Formula	Case	Functional	Remark	⁴³Ca Fermi contact coupling [MHz]	Anisotropic ⁴³Ca hyperfine constant b (A∥ = a + 2b) [MHz]
monoclinic gallia	Ti<sub>Ga</sub>–Ca<sub>Ga</sub> center, charge +1, spin 1/2, on the Ga site with 6 O at a mean 2.00 Å and the Ga site with 6 O at a mean 2.00 Å, about C1 symmetry, nucleus: Ca with 6 O at 2.14 to 2.30 Å, part of the defect, 2.3 Å from the atom with the most spin	PBEsol on HSE06 geometries	the isotropic part lacks core polarization	2.21	-0.18